Calculated properties

With DFT-HSE06, we obtain for SrCuAsF (space group P4/nmm) a DOS near E_F (about ±0.2 eV) of 0.291 states/eV per atom.

With DFT-HSE06, we obtain for LaPtAuPb2 (space group P4/nmm) a DOS near E_F (about ±0.2 eV) of 0.281 states/eV per atom.

With DFT (LDA), we obtain for HfFe2In (space group P4/mmm) a DOS near E_F (about ±0.2 eV) of 1.125 states/eV per atom, an average Fermi velocity of 1.712 10⁵ m/s, a spin polarisation near the Fermi level of -70.34 %, an arithmetic mean of the Voigt and Reuss shear moduli of 85.37 GPa, an aggregate Young's modulus Y (VRH) of 222.5 GPa and an elastic tensor component C11 of 298.0 GPa.

With LAK, we obtain for SrCuO2 (space group P4/mmm) (in the unit cell of SrAgO2) a DOS near E_F (about ±0.2 eV) of 0.239 states/eV per atom and an average Fermi velocity of 5.538 10⁵ m/s.

Calculations on Ta7Co (space group Pm-3) with r2SCAN+rVV10 yield a DOS near E_F (about ±0.2 eV) of 0.919 states/eV per atom.

Calculations on Ti5VAlC3 (space group R3m) (-0.5% uniaxial strain along [0001]) with DFT-PBEsol yield a DOS near E_F (about ±0.2 eV) of 0.619 states/eV per atom and a maximum local spin moment of 0.010 Bohr magnetons.

Calculations on CaO2 (space group I41/amd) with DFT (LDA) (remark: doubtful) yield a DOS near E_F (about ±0.2 eV) of 0.284 states/eV per atom.

Calculations on NiAu3In (space group I4mm) (at 5 GPa) with DFT-r2SCAN yield a DOS near E_F (about ±0.2 eV) of 0.475 states/eV per atom.